Computed values

3C-SiC in F-43m, no. 216, Pt-on-Si substitution, q = +2 by hybrid DFT (HSE06) (remark: from a small supercell, whose images affect the defect strongly) -> direction-independent on-site spring constant k of platinum 20.7 eV/Å²